Calculated properties

polar Pca2₁ ZrO2 containing Be on 3.12% of cation sites together with compensating O-site vacancies on 1.56% of O sites, (001) film, -2% biaxial strain, Zr31BeO63 SQS cell, single domain, axis 1 = long axis, axis 3 ∥ P (fluorite reference) by LDA (remark: not checked against measurements) → stiffness coefficient C11 422 GPa, stiffness coefficient C22 386 GPa, stiffness coefficient C33 400 GPa, stiffness coefficient C23 146 GPa, stiffness coefficient C13 147 GPa, stiffness coefficient C12 197 GPa
[Ni(C2O4)(H2O)4] dissolved in water, octahedral, triplet, ligand bound by 2 carboxyl O; ligand, in any protonation state: oxalate by ωB97M-V/SMD//B3LYP-D4 with no outer waters → Wiberg bond index (WBI) for Ni–O(carboxyl) 0.20, Ni–O(water) Wiberg bond order 0.15
Si(111) covered with adsorbed hydrogen, reaction Si3H8(g) + H* → Si2H5* + SiH4(g) (exchange with a surface group; the molecule's Si atom gives one of its own H atoms to the leaving group, and takes the surface's) at a surface Si atom, 1.15 nm² surface cell by r2SCAN+rVV10 (remark: the saddle covers only part of the step) → Si-Si distance at the transition state (a bond that the reaction forms) 3.45 Å, Si-H distance at the transition state (a bond that the reaction forms, shorter of two) 1.61 Å, Si-H distance at the transition state (a bond that the reaction forms, longer of two) 2.19 Å, Si-Si distance at the transition state (a bond that the reaction breaks) 2.80 Å, Si-H distance at the transition state (a bond that the reaction breaks, shorter of two) 1.52 Å, Si-H distance at the transition state (a bond that the reaction breaks, longer of two) 1.68 Å
*TiF2 → *TiF + *F on the N/Ti-terminated TiN(100) facet by rev-vdW-DF2 (remark: this method missed its lab check) → activation energy from the adsorbed reactant 1.56 eV
free-standing rutile (P42/mnm) TiO2(101) slab with 5 cation layers, zero adsorbate coverage by HSE06 on r2SCAN+rVV10 geometries (remark: not checked against measurements; the k-mesh can miss a band edge) → electron affinity from the bulk CBM, averaged over both surfaces 4.12 eV
amorphous In-Ga mixed oxide with a molar In-to-Ga ratio of 1:2, O atom (neighbours Ga at 1.82 Å (which has 3 O), Ga at 1.90 Å (6 O), In at 2.16 Å (6 O); 3.12 Å from the defect) at an O vacancy (charge +1; the missing O was bonded to 2 In and 2 Ga; nearest metals Ga at 1.7 Å, In at 2.0 Å, In at 2.4 Å, Ga at 2.5 Å and Ga at 3.4 Å) by r2SCAN (remark: not checked against measurements; a learned potential made the glass; this form is never the stable one in HSE06) → isotropic ¹⁷O hyperfine constant a_iso -26.2 MHz, principal value of A(¹⁷O) with the smallest magnitude -16.8 MHz, ¹⁷O hyperfine coupling Ayy (intermediate-magnitude principal value) -17.2 MHz, largest-magnitude principal value of the ¹⁷O hyperfine tensor -44.6 MHz
H loss from SiH2F2* to give SiHF2* and H* on the Si-terminated (10-11) facet of hexagonal-phase MoSi2 by RPBE//rev-vdW-DF2 (remark: the saddle is mainly another motion than the bond's breaking) → activation energy from the adsorbed reactant 0.46 eV, TS energy vs. gas-phase reactant 0.55 eV
low-density non-crystalline InGaZnO4 (mass density 5.24 g/cm³), O atom (bonded to 2 Ga and 1 Zn; 2.58 Å from the defect) at an O vacancy (charge +2; the missing O was bonded to 1 Ga and 2 Zn; nearest metals Zn at 1.9 Å, Zn at 2.0 Å, Ga at 2.2 Å, Zn at 3.3 Å and Ga at 3.5 Å) by LAK on r2SCAN geometries (remark: such values missed their lab check; a learned potential made the glass) → nuclear quadrupole coupling constant C_Q of ¹⁷O -4.65 MHz
Ru_4/ML-MoSe2 (ML = monolayer), most stable configuration found, no reaction with the surface by rev-vdW-DF2 (remark: the same calculation in r2SCAN+rVV10 missed its lab check) → Eb = [n E_adatom/slab − E_cluster/slab − (n − 1) E_slab]/n 1.35 eV, energy required to detach a single atom from the cluster onto the bare surface as an isolated adatom 2.62 eV, formation energy per metal atom (reference: bulk metal) 3.01 eV, average binding energy per atom of the supported cluster, free-atom reference (positive = bound) 4.15 eV
solid Os(C5H5)2, molecular crystal, space group Pnma, 4 formula units per primitive cell, hypothetical packing copied from the Ru analogue by PBE0-D4//rev-vdW-DF2 (remark: the same calculation in rev-vdW-DF2 missed its lab check on differences between like compounds; melting and decomposition are ignored; this method overstates metal-organics' vapor pressures, on average over tenfold) → decadic logarithm of the saturation pressure p_sat in Pa at 25 °C 0.1, decadic logarithm of the saturation pressure p_sat in Pa at 50 °C 1.3, decadic logarithm of the saturation pressure p_sat in Pa at 100 °C 3.0, decadic logarithm of the saturation pressure p_sat in Pa at 150 °C 4.3, solid–vapour equilibrium temperature at 1 Torr 346 K
4H-silicon carbide, F-on-C substitution complexed with an interstitial O atom, 4H, q = +1, Cs symmetry by HSE06 at r2SCAN's lattice → average O–Si bond length over 2 bonds to the defect O 1.635 Å, average F–Si bond length over 2 bonds to the defect F 1.748 Å
amorphous In-Ga-Zn oxide (In:Ga:Zn = 1:4:1), O atom (bonded to 3 Ga at 1.86 to 1.90 Å), defect-free, quenched sample 1 by r2SCAN (remark: such values missed their lab check; a learned potential made the glass) → nuclear quadrupole coupling constant C_Q of ¹⁷O 5.24 MHz, η (EFG) 0.14
amorphous oxide with a metal composition of In:Ga:Zn = 1:3:6, H atom (neighbours Ga at 1.65 Å (which has 3 O), Zn at 1.94 Å (3 O); nearest O at 2.65 and 2.81 Å) at an O vacancy holding one H (charge +1; as H on metal; the missing O was bonded to 2 Ga and 2 Zn; nearest metals Ga at 1.9 Å, Zn at 2.1 Å, Zn at 2.5 Å, Ga at 3.0 Å and Zn at 3.1 Å) by r2SCAN (remark: such values missed their lab check, which had only other elements; a learned potential made the glass) → C_Q (e²qQ/h) of ²H 0.047 MHz, η (EFG) 0.56
gas-phase reaction InCl2(NMe2) → InHCl2 + MeN=CH2 by PBE0-D3(BJ) (remark: not checked against measurements) → reaction enthalpy at 298 K 101.5 kJ/mol, entropy change of the reaction at 298 K and 1 bar 164 J/(mol K)
a free-standing (100) film of 6 cation layers cut from polar orthorhombic (Pca21) Hf0.5Zr0.5O2, polar axis c, Hf and Zr in alternate planes, with 2 HF taken up on each face per 26 Å² cell by r2SCAN+rVV10 (remark: not checked against measurements) → mean metal–OH distance for OH bonded to 2 metal atoms at the positive polar face 2.12 Å, average net Bader charge of 2-fold cation-coordinated OH at the positive polar surface -0.63 e
gas-phase dissociative electron attachment e⁻ + PhOMe → OPh + CH3⁻, parent molecule: anisole by CCSD(T)//ωB97X-D3(BJ) (remark: not checked against measurements) → thermochemical onset at 0 K 2.70 eV